compound; space group; case; functional; remark; E_form [eV]
rhombohedral KPd2O3; R-3m; neutral V_K center, pure-element reservoirs, 24-atom supercell; vdW-DF-C09; doubtful: it includes the strain energy of another functional's geometry; 3.37